Computed values

Task: estimate the DFT-r2SCAN result for an O atom (bonded to 3 In and 1 Zn; 3.91 Å from the defect) at an O vacancy holding one H (charge +1; as H on metal; the missing O was bonded to 4 In; nearest metals In at 2.2 Å, In at 2.3 Å, In at 2.5 Å, In at 2.5 Å and Ga at 3.5 Å) in a-InGaZnO4 at a low density of 5.53 g/cm³ (remark: such values missed their lab check; a learned potential made the glass).
Answer: ¹⁷O quadrupolar coupling constant C_Q -2.32 MHz and η (EFG) 0.50